ZnPt2Sr3 in #62 was studied in DFT-r2SCAN, where its formation energy equals -0.74 eV per atom.
Within DFT-r2SCAN, Nd2CoGe2 in C2/m is found to have a formation energy of -0.71 eV per atom.